Simulation summary

| formula | case | method | remark | result |
|---|---|---|---|---|
| bare W(110) | reaction Ru(EtCp)2 → C14H17Ru* + H* (by C-H scission; Ru(EtCp)2 = bis(ethylcyclopentadienyl)ruthenium) at a full inhibitor layer of bis(dimethylamino)dimethylsilane (bound by SiMe2(NMe2)2 → SiC4H12N* + C2H6N*; 1.3 per nm²), 1.48 nm² cell | r2SCAN+rVV10 | an unconfirmed saddle; the inhibitors move aside, over an unknown barrier | reacting C···H separation at the transition state 1.43 angstrom; reacting H···W separation at the transition state 2.26 angstrom; reacting C···W separation at the transition state 2.34 angstrom |
| bare ruthenium(0001) | reaction Ru(EtCp)(dmpd) → C14H19Ru* + H* (by C-H scission; Ru(EtCp)(dmpd) = (2,4-dimethylpentadienyl)(ethylcyclopentadienyl)ruthenium) at a full inhibitor layer of acetic acid (bound by AcOH → C2H3O2* + ½ H2; 7.6 per nm²), less one molecule per cell,, simulation cell cross-section 1.57 nm² | r2SCAN+rVV10 | - | reacting C···H separation at the transition state 1.95 angstrom; reacting H···Ru separation at the transition state 1.85 angstrom; reacting C···Ru separation at the transition state 3.30 angstrom |